HSE06 on r2SCAN+rVV10 geometries predicts that calcium and silicon co-doped AlN, hexagonal BN-like polymorph with planarity enforced, 16.7% and 16.7% of cation sites respectively (stress-free, one quasi-random Al32Ca8Si8N48 cell) (remark: this method missed its lab check) has a theoretical band gap (counting any defect levels) of 3.43 eV.

ωB97X-D3(BJ) gives gaseous CH2FI⁺ (doublet, cation of: fluoroiodomethane) a Hirshfeld charge on the C atom of 0.10 e, a Hirshfeld charge on each H atom of 0.11 e, a Hirshfeld charge on the F atom of -0.02 e, a Hirshfeld charge on the I atom of 0.70 e, a Hirshfeld spin population on the C atom of 0.02 and a Hirshfeld spin population on each H atom of 0.01.

optB88-vdW//r2SCAN+rVV10 gives the reaction AlMe3 → AlMe2* + Me* (AlMe3 = trimethylaluminium) at a full inhibitor layer of aniline (bound by aniline → C6H6N* + ½ H2; 1.9 per nm²) on bare Ru(0001) (1.57 nm² cell) (remark: not checked against measurements) a reaction energy (from the separated reactants to the adsorbed products) of -1.33 eV.

HSE06 on r2SCAN+rVV10 geometries predicts that a free-standing (101) film of 8 cation layers cut from polar orthorhombic (Pca21) ZrO2 (polar axis c, with 3 × (O replaced by NH) on each face per 37 Å² cell, faces named by its polarization as cut) (remark: not checked against measurements) has an energy of the crystal that it was cut from relative to the bulk monoclinic (P21/c) phase of 62.7 meV per cation.

ωB97X-D3(BJ) gives the gas-phase reaction MoH2Cp2 + HOSiH2OSiH2OH → MoH(OSiH2OSiH2OH)Cp2 + H2 (second reactant: a molecular model of a pair of neighbouring silanols; surface modeled: silica) a reaction entropy at 298 K and 1 bar of -77.5 J/(mol K) and a zero-point contribution to the reaction enthalpy of -13.8 kJ/mol.

r2SCAN on r2SCAN+rVV10 geometries predicts that a Cl atom (bonded to 3 Ir of the surface) of reacted SiMeCl3 (split into CH3Cl2Si (on Ir) and Cl (on Ir)) on bare (111)-oriented iridium surface (coverage 0.98 per nm²) (remark: other products may be lower) has a Bader charge of Cl (ground state) of -0.37 e, a Bader charge of Cl (with the core hole, counting its charge) of 0.00 e and an adsorbate's gain of Bader electrons with the core hole (which overstates the charge transfer) of 0.67.

r2SCAN+rVV10 gives the reaction O-H* + O-Si(SiCl3)Cl2* → (O)2Si(SiCl3)Cl* + HCl (later ligand exchange; following O-H* + Si2Cl6 → O-Si(SiCl3)Cl2* + HCl; the grafted Si is bonded to one O of the surface; SiCl3 = trichlorosilyl) on amorphous InGaZnO4 with 6.9 OH/nm² (1.16 nm² cell) (remark: not checked against measurements; may be largely strain; one patch of a glass that a learned potential made) a reaction energy (to the separated products) of 0.26 eV, a reaction energy (to the adsorbed products, before desorption) of -0.22 eV and a desorption energy of the gaseous product of 0.47 eV.

scalar-relativistic LDA predicts that an isolated pair of neutral Ti and Pt atoms (lowest electronic state found, relative to the separate atoms) (remark: not checked against measurements; lacks spin-orbit coupling, which matters here) has an interaction energy (1 Å apart) of 137.8 eV, an interaction energy (1.1 Å apart) of 82.07 eV, an interaction energy (1.2 Å apart) of 48.03 eV, an interaction energy (1.3 Å apart) of 26.67 eV, an interaction energy (1.4 Å apart) of 13.20 eV and an interaction energy (1.5 Å apart) of 4.860 eV.